First-principles data

We ran DD-r²SCANH on YGaF6 (space group Fm-3m) and found that its computed smallest direct gap is 13.13 eV. As measured, AlCuTe2 (I-42d) has a band gap of 2.06 eV (chalcopyrite, 300 K). We ran DFT-LDA on AlCuTe<sub>2</sub> (space group I-42d) and found that its computed smallest direct gap is 0.941 eV. In the lab, ZnTe (F-43m) at ambient pressure shows a band gap of 2.26 eV (bulk). We ran HSE06 hybrid DFT on ZnTe (space group F-43m) (at 2 GPa) and found that its computed smallest direct gap is 2.429 eV. When Ag<sub>3</sub>PO<sub>4</sub> (space group P-3m1) ([11-20] axis strained by +1%, remaining dimensions unchanged) is calculated with DFT (PBEsol) (remark: doubtful: the gap is so narrow that the bands may be crossed or inverted), the computed smallest direct gap is 0.776 eV. We ran DD-r²SCANH on Cd2HgZnS4 (space group P-4m2) and found that its computed smallest direct gap is 2.098 eV. We ran SCAN on Al<sub>4</sub>GaN<sub>5</sub> (space group Imm2) (uniaxial strain ε = +0.5% along [100]) and found that its computed smallest direct gap is 3.775 eV. When pseudocubic Si<sub>3</sub>P<sub>4</sub> (space group P-43m) (under biaxial strain of -0.75% in the (110) plane) is calculated with PBE0-1/3, the computed smallest direct gap is 2.109 eV. Experiment gives unstrained MgF2 (P42/mnm) an optical gap of 11.8 eV (single crystal, approximate one-photon absorption edge). We ran GW (G0W0@PBE) on rutile MgF2 (space group P42/mnm) (+4.5% shear strain between [001] and [110]) and found that its computed smallest direct gap is 11.35 eV. When NaRbBr<sub>2</sub> (space group R-3m) is calculated with r²SCAN+SOC, the computed smallest direct gap is 4.615 eV. When In<sub>3</sub>BiS<sub>2</sub>Te<sub>4</sub> (space group R3m) is calculated with HSE06+D3(BJ), the computed smallest direct gap is 0.694 eV. We ran HSE06 hybrid DFT on SnHg<sub>4</sub>Ge<sub>3</sub>S<sub>4</sub> (space group P3m1) (in the Hg<sub>4</sub>SnPb<sub>3</sub>S<sub>4</sub> lattice) and found that its computed smallest direct gap is 1.442 eV. We ran HSE12 on Ga2STe2 (space group Imm2) (at 4 GPa) and found that its computed smallest direct gap is 2.586 eV. We ran AK13 on Al2B3N5 (space group I-4m2) (+1% biaxial strain in the (100) plane) and found that its computed smallest direct gap is 4.356 eV. When half-Heusler PdYSb is calculated with evGW0@r²SCAN, the computed smallest direct gap is 1.472 eV. When SnSSe (space group P6<sub>3</sub>mc) is calculated with DD-RSH-CAM, the computed smallest direct gap is 2.009 eV. We ran HSE06 hybrid DFT on Zn2GeSiN4 (space group I-4) and found that its computed smallest direct gap is 4.032 eV. We ran HSE06 hybrid DFT on YAP (AlYO<sub>3</sub>) (uniaxial strain ε = +1.2% along [100]) and found that its computed smallest direct gap is 7.374 eV. When AlIn<sub>2</sub>YN<sub>4</sub> (space group Pm) is calculated with HSE06 hybrid DFT, the computed smallest direct gap is 2.036 eV. We ran DD-RSH-CAM on Al<sub>3</sub>PAsSb (space group C222<sub>1</sub>) and found that its computed smallest direct gap is 1.823 eV. We ran B3PW91 on Ga<sub>2</sub>Se<sub>2</sub>Te (space group I4<sub>1</sub>md) (uniaxial strain ε = -0.5% along [001]) and found that its computed smallest direct gap is 2.972 eV. When BiIn<sub>2</sub>SbSe<sub>4</sub>Te<sub>2</sub> (space group Cm) is calculated with PBEsol0, the computed smallest direct gap is 1.416 eV. Experiment gives ZnS (sphalerite, F-43m) a band gap of 3.8 eV (p-type). We ran DSH on 15R-ZnS (space group R3m) (-4.5% uniaxial strain along [1-100], other dimensions held) and found that its computed smallest direct gap is 4.058 eV. We ran mBJ on GaAsS4 (space group I-4, tetragonal) and found that its computed smallest direct gap is 2.979 eV. When Al<sub>2</sub>BN<sub>2</sub>P (space group Imm2) (in the Ga<sub>2</sub>BN<sub>2</sub>P lattice) is calculated with LAK, the computed smallest direct gap is 2.312 eV. We ran CAM-B3LYP on Rb2K2SeS (space group Pmn21) and found that its computed smallest direct gap is 5.701 eV. When PbLi<sub>2</sub>GeS<sub>4</sub> (space group I-42m) is calculated with HSE06 hybrid DFT, the computed smallest direct gap is 3.092 eV. When BeHg<sub>3</sub>SeTe<sub>3</sub> (space group Pmm2) is calculated with HSE06 hybrid DFT, the computed smallest direct gap is 0.570 eV. When Y2CN2O2 (space group P-3m1) (+6.75% shear strain between [11-20] and [1-100]) is calculated with HSE06 hybrid DFT, the computed smallest direct gap is 5.158 eV. We ran GW (G0W0@HSE06) on Cd<sub>4</sub>Se<sub>3</sub>Te (space group Cm) and found that its computed smallest direct gap is 1.579 eV. We ran HSE06 hybrid DFT on AlIn<sub>3</sub>As<sub>2</sub>Sb<sub>2</sub> (space group Fmm2) and found that its computed smallest direct gap is 0.502 eV. Experimentally, HfO2 (phase not stated) has a smallest direct gap of 5.9 eV. We ran DFT-LDA on o-HfO<sub>2</sub> (space group Pca2<sub>1</sub>) and found that its computed smallest direct gap is 4.496 eV. When Ti<sub>2</sub>HfSiC<sub>4</sub> (space group P3m1) ((0001) biaxial strain, ε<sub>∥</sub> = +1.6%, ε<sub>⊥</sub> = 0) is calculated with HSE06 hybrid DFT, the computed smallest direct gap is 1.674 eV.